{"formula": "zinc oxide", "case": "(In_Zn + H_i) complex, net spin 1 μB at charge +1 and 0 μB at charge 0, in a metastable form at charge 0", "xc": "DD-r2SCAN", "remark": "one charge is never the lowest (negative U); the pair isn't bound at some charges; such values missed their lab check", "structural relaxation energy of the q = +1 state from the atomic positions of the q = 0 state [eV]": 0.76, "Huang–Rhys factor S for relaxation in charge state +1 from the geometry of charge state 0": 25, "accepting-mode phonon energy ħΩ for charge state +1, along the +1/0 configuration coordinate [meV]": 25, "structural relaxation energy of the q = 0 state from the atomic positions of the q = +1 state [eV]": 0.55, "Huang–Rhys factor S for relaxation in charge state 0 from the geometry of charge state +1": 17, "accepting-mode phonon energy ħΩ for charge state 0, along the +1/0 configuration coordinate [meV]": 25}
{"formula": "pentatungsten trisilicide", "sg": "I4/mcm", "case": "W5Si3-type structure, in shear on (010) along [001], other stresses relaxed", "xc": "RPBE", "τ_true(γ = 1.4%) [GPa]": 1.39, "τ_true(γ = 3.5%) [GPa]": 3.47, "τ_true(γ = 7%) [GPa]": 6.89, "τ_true(γ = 10.5%) [GPa]": 10.0, "τ_true(γ = 14%) [GPa]": 12.7, "τ_true(γ = 17.5%) [GPa]": 14.8}